First-principles data

| crystal | space group | method | remark | mixing energy relative to LiGaSTe and LiGaSSe in the Cc structure [meV atom⁻¹] |
|---|---|---|---|---|
| Li2Ga2S2TeSe | P1 | B3LYP+SOC | doubtful: it includes the strain energy of another functional's geometry | 5.911 |